DFT results

Q: What does r²SCAN give for S substituting for Al at the Σ5 (310)[001] symmetric tilt grain boundary in L12 Al3Sc (areal solute density 0.95 atoms/nm²)?
A: The nearest-neighbor S-Al distance (shortest) is 2.29 Å, the nearest-neighbor S-Sc distance (shortest) is 2.58 Å and the increase in normal expansion over the pure, solute-free grain boundary is 0.05 Å.